{"compound": "orthorhombic CuMgO2", "space_group": "No. 67", "method": "DFT (r2SCAN)", "rms vibrational amplitude of copper along a single axis at T = 298 K [Å]": 0.067, "rms vibrational amplitude of magnesium along a single axis at T = 298 K [Å]": 0.070, "rms vibrational amplitude of oxygen along a single axis at T = 298 K [Å]": 0.071}
{"compound": "monoclinic Ni2MnPtO8", "space_group": "No. 10", "method": "r²SCAN+U", "rms vibrational amplitude of nickel along a single axis at T = 298 K [Å]": 0.058, "rms vibrational amplitude of manganese along a single axis at T = 298 K [Å]": 0.063, "rms vibrational amplitude of platinum along a single axis at T = 298 K [Å]": 0.055, "rms vibrational amplitude of oxygen along a single axis at T = 298 K [Å]": 0.078}
{"compound": "triclinic K4PbO4", "space_group": "No. 2", "method": "DFT (r2SCAN)", "rms vibrational amplitude of potassium along a single axis at T = 298 K [Å]": 0.142, "rms vibrational amplitude of lead along a single axis at T = 298 K [Å]": 0.105, "rms vibrational amplitude of oxygen along a single axis at T = 298 K [Å]": 0.141}
{"compound": "Zn2GeSiP4", "space_group": "I-4", "method": "DFT (r2SCAN)", "rms vibrational amplitude of zinc along a single axis at T = 298 K [Å]": 0.092, "rms vibrational amplitude of germanium along a single axis at T = 298 K [Å]": 0.077, "rms vibrational amplitude of silicon along a single axis at T = 298 K [Å]": 0.076, "rms vibrational amplitude of phosphorus along a single axis at T = 298 K [Å]": 0.078}
{"compound": "rhombohedral cadmium selenide", "space_group": "No. 160", "method": "r²SCAN+rVV10", "rms vibrational amplitude of cadmium along a single axis at T = 298 K [Å]": 0.151, "rms vibrational amplitude of selenium along a single axis at T = 298 K [Å]": 0.132}
{"compound": "monoclinic RbSmP4O12", "space_group": "No. 15", "method": "DFT (r2SCAN)", "rms vibrational amplitude of rubidium along a single axis at T = 298 K [Å]": 0.165, "rms vibrational amplitude of samarium along a single axis at T = 298 K [Å]": 0.076, "rms vibrational amplitude of phosphorus along a single axis at T = 298 K [Å]": 0.082, "rms vibrational amplitude of oxygen along a single axis at T = 298 K [Å]": 0.109}
{"compound": "scheelite-type yttrium orthovanadate", "method": "DFT (r2SCAN)", "rms vibrational amplitude of yttrium along a single axis at T = 298 K [Å]": 0.067, "rms vibrational amplitude of vanadium along a single axis at T = 298 K [Å]": 0.063, "rms vibrational amplitude of oxygen along a single axis at T = 298 K [Å]": 0.083}
{"compound": "LaCrIrO6", "space_group": "P-31c", "method": "r²SCAN+U", "rms vibrational amplitude of lanthanum along a single axis at T = 298 K [Å]": 0.087, "rms vibrational amplitude of chromium along a single axis at T = 298 K [Å]": 0.071, "rms vibrational amplitude of iridium along a single axis at T = 298 K [Å]": 0.065, "rms vibrational amplitude of oxygen along a single axis at T = 298 K [Å]": 0.092}